At the RPBE on r2SCAN geometries level, La migration by the vacancy mechanism in IrO2 (P42/mnm) (on Ir's site, paired with a vacancy of Ir) (remark: the same calculation in r2SCAN missed its lab check; a structure wasn't relaxed in its final electronic state) shows an activation energy for diffusion with a frozen-in vacancy concentration of 3.31 eV.

At the DD-r2SCAN level, the rhodium interstitial (Rh_i) in alpha-Al2O3 (R-3c, No. 167) (most favourable atomic arrangement for each defect charge) (remark: not checked against measurements) shows a (+2/+1) double donor level above the valence band of 4.83 eV, a linear pressure coefficient of ε(+2/+1) − E_VBM of 2 meV/GPa and a pressure coefficient of E_C − ε(+2/+1) of 48 meV/GPa.